Calculated properties

the reaction BN(C(CH3)(NCH3))(CH3)* → Me-amd* + B* on Rh(111), Me-amd: N,N'-dimethylacetamidinate by optB88-vdW//rev-vdW-DF2 (remark: the same calculation in rev-vdW-DF2 missed its lab check) → transition-state energy relative to the adsorbed reactant 1.46 eV
H-covered Si(001)-2×1, with one Ge atom just under the site, reaction GeH4(g) + H* → GeH3* + H2(g) (exchange with a surface group; the molecule's Ge atom gives one of its own H atoms to the leaving group, and takes the surface's) at a surface Si atom, 2.36 nm² cell by RPBE//r2SCAN+rVV10 (remark: not checked against measurements; a lower path may exist) → activation barrier relative to the adsorbed state 1.99 eV, transition-state energy relative to the separated reactants 2.16 eV, Eb,rev referenced to the adsorbed products 2.12 eV, max(Ej − Ei) over all states i and later states j of the reaction path, including the desorbed state 2.16 eV
B2 LaMg, r2SCAN-relaxed structure by LAK + Boltzmann transport with a constant mean free path (remark: the same calculation in r2SCAN missed its lab check) → Hall carrier concentration nH at 295 K (from the magnitude of the mean RH) 7.35 ×10²² cm⁻³, Hall mobility at 295 K divided by the mean free path in nm 0.529 cm²/(V s)
gas-phase reaction MoCl4(NCMe)2 + NH3 → MoCl3(NH2)(NCMe)2 + HCl, NCMe: acetonitrile by ωB97M-V//PBE0-D3(BJ) (remark: not checked against measurements) → ΔH_298K for the reaction 34.3 kJ mol⁻¹, G(products) − G(reactants) at 298 K and 1 bar 30 kJ mol⁻¹, G(products) − G(reactants) at 500 K and 1 bar 27 kJ mol⁻¹, G(products) − G(reactants) at 700 K and 1 bar 23 kJ mol⁻¹
AlN(0001), with NH2 on three in four of the top Al atoms and NH3 on the rest, Br atom (no bond to the surface; accepting 3 H bonds from N) of reacted HBr (split into Br (with no bond to the surface) and H (on N)), coverage 1.00 per nm² by HSE06 ΔSCF on r2SCAN+rVV10 geometries (remark: not checked against measurements; the slab has an unscreened polarization field; other products may be lower) → Br 3d5/2 core-level shift with respect to H-bound Br in gaseous HBr -6.25 eV
GaAs(110), with one OH on each top Ga and one H on each top As, reaction O-H* + SiMe3(NMe2) → O-SiMe3* + HNMe2 (first ligand exchange), 1.35 nm² cell by r2SCAN+rVV10 → R(H-N) in the transition-state geometry, new bond 1.07 Å, R(Si-O) in the transition-state geometry, new bond 2.38 Å, R(O-H) in the transition-state geometry, bond broken 1.54 Å, R(Si-N) in the transition-state geometry, bond broken 1.88 Å, lower bound on the imaginary frequency of the transition state 105 1/cm
amorphous indium zinc oxide with an atomic In:Zn ratio of 2:1, O atom (bonded to 3 In; 3.70 Å from the defect) at an O vacancy (charge +2; the missing O was bonded to 3 In; nearest metals In at 2.1 Å, In at 2.6 Å, In at 3.4 Å, In at 3.5 Å and In at 3.5 Å) by HSE06 on r2SCAN geometries (remark: such values missed their lab check; a learned potential made the glass; the sign means little, as η is near 1) → C_Q(¹⁷O) 5.24 MHz
4H-SiC (P63mc) with In on 2.08% of the Si sites (1.0×10²¹ cm⁻³), periodic array of neutral dopants, site beside 4 C (hexagonal), at the undoped r2SCAN lattice, site symmetry 3m, no spin-orbit coupling by LAK on r2SCAN geometries (remark: not checked against measurements; another form is close in energy, and other methods may prefer it) → dopant-induced shift of the lowest split conduction-band-edge level in the minority spin channel 0.013 eV, spectral weight w of the lowest-lying sublevel of the minority-spin conduction-band edge 28 %, doping-induced energy shift of the second-lowest CBM sublevel, minority spin 0.062 eV, host CBM character of the second-lowest CBM-derived minority-spin level 57 %, shift on doping of the third-lowest level into which the conduction band edge splits (minority spin) 0.236 eV, spectral weight of the third-lowest level into which the conduction band edge splits (minority spin) 8 %